Simulation summary

Task: estimate the r2SCAN+rVV10 result for TlGaS2 in #140 (remark: the crystal is unstable).
Answer: energy given off on taking up O2 4.17 eV per molecule

Q: What does r2SCAN+rVV10 give for K5Te3 in I4/m?
A: The energy given off on taking up O2 is 4.23 eV per molecule and the mass that the first step takes up as O2 is 16.6 %.

Task: estimate the r2SCAN+rVV10 result for K2AgNbS4 in #70.
Answer: energy given off on taking up O2 5.17 eV per molecule and mass that the first step takes up as O2 5.9 %

Task: estimate the r2SCAN+rVV10 result for Tl3SbS3 in #160 (remark: the crystal is unstable).
Answer: energy given off on taking up O2 4.46 eV per molecule

Task: estimate the r2SCAN+rVV10 result for Sr3In2As4 in #58.
Answer: energy given off on taking up O2 6.88 eV per molecule and mass that the first step takes up as O2 4.7 %

Q: What does DFT-r2SCAN give for DyGaSb2 in #63?
A: The energy given off on taking up O2 is 9.53 eV per molecule and the mass that the first step takes up as O2 is 3.4 %.

Q: What does r2SCAN+rVV10 give for β-Na2S2 in P63/mmc?
A: The energy given off on taking up O2 is 5.07 eV per molecule and the mass that the first step takes up as O2 is 38.8 %.

Q: What does DFT-r2SCAN give for Y2Ir3Si5 in Ibam (species: O2)?
A: The energy given off on taking up O2 is 9.57 eV per molecule and the mass that the first step takes up as O2 is 3.2 %.

Q: What does DFT-r2SCAN give for LaTa2O6 in #65 (species: O2)?
A: The energy given off on taking up O2 is 8.79 eV per molecule and the mass that the first step takes up as O2 is 1.3 %.

Task: estimate the r2SCAN+rVV10 result for C3N4 in P1 (remark: the crystal is unstable).
Answer: energy given off on taking up O2 4.71 eV per molecule

Q: What does DFT-r2SCAN give for BaNd2ZnS5 in #140 (remark: the crystal is unstable)?
A: The energy given off on taking up O2 is 5.13 eV per molecule.

Task: estimate the r2SCAN+rVV10 result for Na2Te7 in #148 (remark: the crystal is unstable).
Answer: energy given off on taking up O2 5.12 eV per molecule

Task: estimate the r2SCAN+rVV10 result for CsBiTe4 in #125 (remark: the crystal is unstable).
Answer: energy given off on taking up O2 4.03 eV per molecule

Q: What does r2SCAN+rVV10 give for CsKTe3 in Cmc21 (remark: the crystal is unstable)?
A: The energy given off on taking up O2 is 4.15 eV per molecule.

Q: What does DFT-r2SCAN give for tetragonal CsN3?
A: The energy given off on taking up O2 is 3.68 eV per molecule and the mass that the first step takes up as O2 is 1.8 %.

Task: estimate the r2SCAN+rVV10 result for K2SbAs3Te2 in #1 (remark: the crystal is unstable).
Answer: energy given off on taking up O2 5.16 eV per molecule

Q: What does r2SCAN+rVV10 give for AgCu2TaSe4 in #111?
A: The energy given off on taking up O2 is 6.44 eV per molecule and the mass that the first step takes up as O2 is 1.8 %.

Task: estimate the DFT-r2SCAN result for PtRuTe4 in #31 (remark: the crystal is unstable).
Answer: energy given off on taking up O2 3.22 eV per molecule

Task: estimate the DFT-r2SCAN result for PdPtTe4 in #164.
Answer: energy given off on taking up O2 3.00 eV per molecule and mass that the first step takes up as O2 5.3 %

Q: What does DFT-r2SCAN give for wurtzite InN in P63mc?
A: The energy given off on taking up O2 is 5.92 eV per molecule and the mass that the first step takes up as O2 is 18.6 %.

Q: What does r2SCAN+rVV10 give for KAs2Te in #12 (remark: the crystal is unstable)?
A: The energy given off on taking up O2 is 5.33 eV per molecule.

Q: What does r2SCAN+rVV10 give for Hf9S in #187 (species: O2)?
A: The energy given off on taking up O2 is 12.42 eV per molecule and the mass that the first step takes up as O2 is 1.1 %.

Q: What does r2SCAN+rVV10 give for Cs2Hg3Te4 in Pbcn?
A: The energy given off on taking up O2 is 3.55 eV per molecule and the mass that the first step takes up as O2 is 3.5 %.

Task: estimate the r2SCAN+rVV10 result for K2NaInP2 in #72.
Answer: energy given off on taking up O2 8.32 eV per molecule and mass that the first step takes up as O2 13.2 %